Q: What does r²SCAN give for SnGe5Si (space group C2, #5)?
A: The density is 5.07 g/cm³, the energy above competing phases is 29 meV/atom and the cohesive energy is 3.87 eV/atom.